According to r2SCAN, an O atom (bonded to 2 In and 2 Ga; 2.59 Å from the defect) at an O vacancy (charge 0; the missing O was bonded to 1 In and 2 Ga; nearest metals In at 1.7 Å, Ga at 1.8 Å, Ga at 2.6 Å, Ga at 3.1 Å and In at 3.8 Å) in amorphous 3:2:1 indium-gallium-zinc oxide (remark: such values missed their lab check; a learned potential made the glass) has a quadrupole coupling C_Q of ¹⁷O of -3.26 MHz and a field-gradient asymmetry η of 0.55.